Calculated properties

Q: What does r2SCAN meta-GGA give for monoclinic HfFeAlH in C2/m, No. 12?
A: The magnetization M is 0.00 μ_B/atom.

Q: What does r²SCAN+U give for TiNb2O5 in P1 (remark: the magnetic order is undecided)?
A: The magnetization M is 0.06 μ_B/atom.